DFT results

At the DFT-HSE06 level, a Cr-on-Si substitution (Cr_Si) in 4H-SiC (4H polytype, charge 0, spin 1, on the quasi-cubic site of Si, about C3v symmetry, nucleus: C with 4 Si at 1.89 to 1.90 Å, 3.11 Å from the atom with the most spin) shows a smallest-magnitude principal component of the carbon-13 HFC tensor of 1.26 MHz, a ¹³C hyperfine principal value A_2 (intermediate in magnitude) of -1.45 MHz, a ¹³C hyperfine principal value A_zz (largest in magnitude) of -1.45 MHz and a core-polarization contribution to the ¹³C isotropic hyperfine coupling constant of 0.44 MHz.